Computed values

When Ta2O5 in Cmmm is calculated with MACE-MPA-0 (machine-learned potential) (remark: doubtful), the total-energy difference E − E_Pmm2 is -42.10 meV per atom. We ran PBE on TiZrPb2O6 in R3m (remark: doubtful: it includes the strain energy of another functional's geometry) and found that its total-energy difference E − E_Pmm2 is 3.92 meV per atom.